First-principles data

| Crystal | Symmetry | System | Method | Remark | Result |
|---|---|---|---|---|---|
| Cs2MgCdP2 | #115 | - | DFT-HSE06 | - | calculated widest gap near the Fermi level 1.557 eV; calculated gap between filled and empty levels 1.557 eV |
| HfCrFeAl(110) slab | #216 | 4.3 Å thick layer | DFT-r2SCAN | - | magnetic moment 1.25 μB per atom |
| ScNi2Zn(110) slab | #123 | 8.8 Å thick layer | MACE-MPA-0 (machine-learned potential) | - | surface energy 1.17 J/m² |
| Sc3RhAl3Sn2 | P-62m | (10-10) surface, 12.0 Å film | optB86b-vdW | doubtful: it includes the strain energy of another functional's geometry | surface energy 1.26 J/m² |
| Nb2WSi6 | #21 | - | DFT-r2SCAN | - | volume 14.1 Å³ per atom |
| VMo(110) slab | #221 | 10.7 Å thick layer | DFT-r2SCAN | - | surface energy 2.88 J/m² |
| Ag2HgSiS3Te | #8 | - | PET-MAD-S 1.6 (machine-learned potential) | without LO-TO splitting | highest zone-center phonon 487 cm⁻¹ |
| Cs2Pt2NiSe4(110) slab | #69 | 5.7 Å thick layer | HLE16 | - | ionization energy 4.37 eV |
| Rb2OsO4 | I-42m | (101) surface, 10.2 Å film | DFT-PBEsol | - | electron affinity 3.19 eV |
| MgZn3SSe3(010) slab | #8 | 6.0 Å thick layer | DFT-HSE06 | - | electron affinity 3.14 eV |
| Ti5TaAl2C4 | #164 | neutral antisite Al on the Ti sublattice (site 2 of 3), 48-atom simulation cell | DFT-HSE06 | - | density of states within about 0.4 eV of the Fermi level 0.267 states/eV per atom |
| thortveitite-type calcium pyroarsenate | - | O-site Se (site 1 of 3), substitution level 1/21 | DFT-r2SCAN | doubtful: the cell's symmetry or starting geometry may have kept it from a lower structure | substitution energy 3.92 eV |
| MgHgZn2Se3S | #8 | - | DFT-HSE06 | - | volume 24.6 Å³ per atom |
| Mn2Fe3Al4(10-10) slab | #164 | 3.5 Å thick layer | HISS | - | work function 4.04 eV |
| Ta2Sn3SSe9 | #156 | neutral Se monovacancy (site 2 of 9), pure-element reservoirs, 45-atom supercell | HSE06+D3(BJ) | doubtful: it includes the strain energy of another functional's geometry | formation energy 2.84 eV |
| HfNbTi2C4 | #8 | - | DFT-r2SCAN | - | shortest distance between two atoms 2.165 Å |
| MgAuIn | #189 | - | OFR2 | - | density of states within about 0.4 eV of the Fermi level 0.312 states/eV per atom |
| monoclinic gadolinium oxide | #12 | Gd-site Ce (site 2 of 3), substitution level 1/12 | DFT-r2SCAN | - | net spin moment of the cell 78 μB; largest spin moment on one atom 6.757 μB |
| Ti3Ag | #129 | - | HSE03 | - | calculated band gap 0.00 eV |
| Ga3AlP3As | #25 | neutral Ga monovacancy (site 2 of 3), 32-atom simulation cell | DFT-r2SCAN | doubtful: the moment doesn't fit the electron count, so bands are partly filled on this k-mesh | net spin moment of the cell 1.667 μB; largest spin moment on one atom 0.348 μB |
| Sc4S5Se | #12 | - | DFT-PBEsol | - | lattice constant a 15.98 Å; lattice constant b 3.681 Å; lattice constant c 7.557 Å; β of the conventional cell 105.7 ° |
| Zr4SnPN2(11-20) slab | #187 | 6.7 Å thick layer | HSE12s | - | work function 3.44 eV |
| Mg2C3 (magnesium sesquicarbide) | #12 | Mg-site Ca, substitution level 1/24 | DFT-HSE06 | doubtful: it includes the strain energy of another functional's geometry | substitution energy -0.48 eV |
| CdHg2Zn2Te5 | #1 | Zn-site Sn (site 2 of 2), substitution level 1/6 | DFT-r2SCAN | - | lattice constant a 4.590 Å; lattice constant b 4.590 Å; lattice constant c 18.51 Å; mean distance from the doped site to its 4 nearest neighbours 3.061 Å; change in volume per atom 2.626 % |